## Cu2MoO6 in P42/mnm
r²SCAN+U results
maximum local magnetic moment: 0.94 μ_B
saturation magnetic polarisation J$_{s}$: 0.00 T
E(lowest non-FM order) − E(FM): -105 meV per magnetic atom

## Sr$_{3}$FeGaO$_{6}$ (strontium iron gallium oxide) in Cmcm
r²SCAN+U results
maximum local magnetic moment: 3.76 μ_B
saturation magnetic polarisation J$_{s}$: 0.00 T
E(lowest non-FM order) − E(FM): -43 meV per magnetic atom

## Ca$_{8}$Al$_{3}$ intermetallic in P-1
r2SCAN results
remark: the magnetic order is undecided
maximum local magnetic moment: 0.11 μ_B
saturation magnetic polarisation J$_{s}$: 0.02 T
absolute value of the spin polarization at E$_{F}$: 35 %

## Ru$_{2}$ZnSn intermetallic in P4/mmm
r²SCAN+rVV10 results
remark: the magnetic order is undecided
maximum local magnetic moment: 0.20 μ_B
saturation magnetic polarisation J$_{s}$: 0.08 T
absolute value of the spin polarization at E$_{F}$: 36 %
E(lowest non-FM order) − E(FM): 2 meV per magnetic atom

## Mn$_{2}$Co intermetallic in I4/mmm
r2SCAN results
maximum local magnetic moment: 3.40 μ_B
saturation magnetic polarisation J$_{s}$: 0.00 T
absolute value of the spin polarization at E$_{F}$: 0.00 %
E(lowest non-FM order) − E(FM): -182.9 meV per magnetic atom

## As$_{11}$AuBr$_{12}$S$_{12}$ in P1
HSE06+D3 results
remark: the magnetic order is undecided
maximum local magnetic moment: 0.43 μ_B
saturation magnetic polarisation J$_{s}$: 0.03 T
E(lowest non-FM order) − E(FM): -0.3 meV per magnetic atom

## B$_{38}$LiN$_{38}$ in P-3
r²SCAN+rVV10 results
remark: the magnetic order is undecided
maximum local magnetic moment: 0.08 μ_B
saturation magnetic polarisation J$_{s}$: 0.02 T

## Mg$_{3}$Ti$_{2}$H (magnesium titanium hydride) in Cmcm
r2SCAN results
maximum local magnetic moment: 0.55 μ_B
saturation magnetic polarisation J$_{s}$: 0.00 T
absolute value of the spin polarization at E$_{F}$: 0.00 %
E(lowest non-FM order) − E(FM): -41 meV per magnetic atom

## Ni$_{3}$MnO$_{4}$ (nickel manganese oxide) in Pm-3m
r²SCAN+U results
maximum local magnetic moment: 4.16 μ_B
saturation magnetic polarisation J$_{s}$: 0.00 T
E(lowest non-FM order) − E(FM): -84 meV per magnetic atom

## AlCa$_{12}$Gd$_{5}$O$_{36}$Ta$_{6}$ in P-1
r2SCAN results
remark: the magnetic order is undecided
maximum local magnetic moment: 6.83 μ_B
saturation magnetic polarisation J$_{s}$: 0.52 T

## WCo$_{2}$Be intermetallic in Fm-3m
r2SCAN results
maximum local magnetic moment: 1.10 μ_B
saturation magnetic polarisation J$_{s}$: 0.51 T
absolute value of the spin polarization at E$_{F}$: 100 %
E(lowest non-FM order) − E(FM): 122 meV per magnetic atom

## MnTi3O6 in R-3
r2SCAN results
maximum local magnetic moment: 4.03 μ_B
saturation magnetic polarisation J$_{s}$: 0.00 T
absolute value of the spin polarization at E$_{F}$: 0.00 %
E(lowest non-FM order) − E(FM): -36 meV per magnetic atom

## Lu$_{2}$Nb$_{3}$N (lutetium niobium nitride) in P4/nmm
r2SCAN results
maximum local magnetic moment: 0.08 μ_B
saturation magnetic polarisation J$_{s}$: 0.02 T
absolute value of the spin polarization at E$_{F}$: 2 %

## CsZr$_{8}$W$_{60}$Bi$_{8}$ intermetallic in Cmmm
r²SCAN+rVV10 results
remark: the magnetic order is undecided
maximum local magnetic moment: 0.57 μ_B
saturation magnetic polarisation J$_{s}$: 0.02 T
absolute value of the spin polarization at E$_{F}$: 4 %
E(lowest non-FM order) − E(FM): 0.0 meV per magnetic atom

## Co3WN4 in I-42m
r2SCAN results
maximum local magnetic moment: 1.96 μ_B
saturation magnetic polarisation J$_{s}$: 0.00 T

## TiNb3In10 in Amm2
r2SCAN results
maximum local magnetic moment: 0.66 μ_B
saturation magnetic polarisation J$_{s}$: 0.00 T
absolute value of the spin polarization at E$_{F}$: 0.00 %
E(lowest non-FM order) − E(FM): -14 meV per magnetic atom